crystal	symmetry	functional	result
Ca₂Pt₃Sb	R-3m	DFT (r2SCAN)	elastic constant C11 204 GPa; elastic constant C12 70.8 GPa; elastic constant C13 85.7 GPa; elastic constant C33 214 GPa; elastic constant C44 40.6 GPa; elastic constant C14 7.6 GPa
olivine-type NaEuGeO₄	-	hybrid DFT (HSE06)	calculated Eg^dir 3.55 eV